RbBBr3 (Pnnm) / r2SCAN+rVV10 / VB1–VB2 splitting: 0.00 eV
Sr3CaPt (C2/c) / r2SCAN+rVV10 / n(Pt 5d) per atom summed over filled states: 9.6 / centre of gravity of the occupied Pt 5d states with respect to the Fermi energy: -3.13 eV
RbKSb2S4 (C2) / r2SCAN+rVV10 / average Bader volume per Rb atom: 27.4 Å^3 / average Bader volume per K atom: 22.4 Å^3 / average Bader volume per Sb atom: 28.4 Å^3 / average Bader volume per S atom: 33.8 Å^3
Re₅Er₁₂C₁₅ (P6̄2m, hexagonal) / DFT-r2SCAN / partial DOS of Er 5d states at EF per eV and Er atom: 0.27 / partial DOS of Re 5d states at EF per eV and Re atom: 0.24 / partial DOS of C 2p states at EF per eV and C atom: 0.081
EuK₂SiSe₅ (P2₁/c, monoclinic) / r2SCAN+rVV10 shifted to the HSE06 gap / refractive index n (λ → ∞): 2.31 / electronic contribution to the dielectric constant: 5.34 / refractive index at a wavelength of 589 nm: 2.80 / birefringence in the long-wavelength limit: 0.426 / double refraction for 589 nm light: 0.631 / E_onset (direct absorption, α = 1/μm): 2.01 eV
GaPtNiTi (I4̄m2, tetragonal) / DFT-r2SCAN / V/N: 13.9 Å³/atom
Pd₂Ni₂TiZr₂As₄ (Pm, monoclinic) / DFT-r2SCAN / formation enthalpy: -0.83 eV/atom
Hf₂ZnNa₂Se₆ (C2/m, monoclinic) / r2SCAN+rVV10 / mean atoms-in-molecules (AIM) charge on Na: 0.86 e / mean atoms-in-molecules (AIM) charge on Zn: 0.93 e / mean atoms-in-molecules (AIM) charge on Hf: 2.13 e / mean atoms-in-molecules (AIM) charge on Se: -1.15 e
Fe₈CoZn₃O₁₆ (P4̄m2, tetragonal) / r2SCAN+U / energy separation to the next valence band of the same spin: 0.22 eV
ZrNbO4 (P21/c) / DFT-r2SCAN / average Bader volume per Zr atom: 10.2 Å^3 / average Bader volume per Nb atom: 10.5 Å^3 / average Bader volume per O atom: 13.5 Å^3
C12H14Cl2N2OS (P-1) / r2SCAN+rVV10 / n(N 2p) per atom summed over filled states: 3.6 / mean energy of the filled nitrogen 2p states measured from the valence band edge: -6.39 eV / n(S 3p) per atom summed over filled states: 4.4 / mean energy of the filled sulfur 3p states measured from the valence band edge: -1.32 eV / n(Cl 3p) per atom summed over filled states: 5.1 / mean energy of the filled chlorine 3p states measured from the valence band edge: -3.39 eV
BiV5O10 (C2/m) / r2SCAN+U / mean atoms-in-molecules (AIM) charge on Bi: 1.41 e / mean atoms-in-molecules (AIM) charge on V: 2.11 e / mean atoms-in-molecules (AIM) charge on O: -1.20 e
CrLiP₂S₆ (C2/c, monoclinic) / r2SCAN+rVV10 shifted to the HSE06 gap / refractive index n for 589 nm light polarised at 8° to the c axis: 2.42 / principal refractive index at 589 nm (axis close to the bc-plane normal): 2.56 / n (E ∥ b, λ = 589 nm): 2.69
BiSn₂Au (R3m, rhombohedral), 119Sn nuclear gamma resonance (NGR) spectrum / r2SCAN+rVV10 / site-averaged isomer shift δIS (CaSnO₃ or SnO₂ reference): 2.50 mm/s
InZn₁₀Ba₃ (Immm, orthorhombic) / DFT-r2SCAN / Re εr at 633 nm wavelength: -12 / Im(ε) at 633 nm: 22
UTeS (Pnma, orthorhombic) / DFT-r2SCAN / n(U 6d) per atom summed over filled states: 2.4 / n(U 5f) per atom summed over filled states: 2.9 / centre of gravity of the occupied U 5f states with respect to the Fermi energy: -1.15 eV / n(Te 5s) per atom summed over filled states: 1.6 / centre of gravity of the occupied Te 5s states with respect to the Fermi energy: -11.17 eV / n(Te 5p) per atom summed over filled states: 4.2